Simulation summary

formula; system; method; remark; isotropic ⁶⁹Ga hyperfine coupling [MHz]; principal ⁶⁹Ga hyperfine value (smallest in size) [MHz]; principal ⁶⁹Ga hyperfine value (middle in size) [MHz]; principal ⁶⁹Ga hyperfine value (largest in size) [MHz]
amorphous InGaZnO4 of low density (5.53 g/cm³); "Ga atom (neighbours O at 1.83, 1.84, 1.86 and 1.90 Å; nearest metal Zn at 3.02 Å; 4.4 Å from the defect) at an O vacancy (charge +1; the missing O was bonded to 2 Ga and 2 Zn; nearest metals Zn at 1.8 Å, Ga at 2.1 Å, Ga at 2.4 Å, Zn at 2.6 Å and Ga at 3.1 Å)"; HSE06 on r2SCAN geometries; "not checked against measurements; a learned potential made the glass; this method's Ga and In couplings were 30 to 70% too small in two measured radicals; the isotropic part lacks core polarization; this form is never the stable one in HSE06"; 32.1; 29.1; 29.2; 37.8